Simulation summary

crystal; symmetry; case; theory; electron effective mass [electron masses]
ordered In0.5Ga0.5S; P63mc; 2D sheet, layer number N = 1; vdW-DF-cx; 0.21